Computed values

Within PBEsol, ZnAlGaSe4 (I-4) is found to have a volume of 23.5 Å³/atom.
An isolated sheet of MnNiCl2I2 (Cm) (1-layer slab) was studied in LDA, where its net spin moment equals 1.14 μB per atom.
Within HSE06, bismuth substituting for tellurium (BiTe) (site 2 of 3) in a sheet of ordered Sb2Se1.5Te1.5 (16.7% Bi doping) is found to have a theoretical largest energy gap near the Fermi level of 0.679 eV and a theoretical HOMO-LUMO gap of 0.000 eV.
Within PBEsol, InAu2Bi(11-20) surface (P-6m2) (4.4 Å thick layer) is found to have an average nearest-neighbor distance ⟨dNN⟩ of 2.777 angstrom, a height difference between the highest and lowest nuclei in the film of 3.014 angstrom and a shortest interatomic distance of 2.757 angstrom.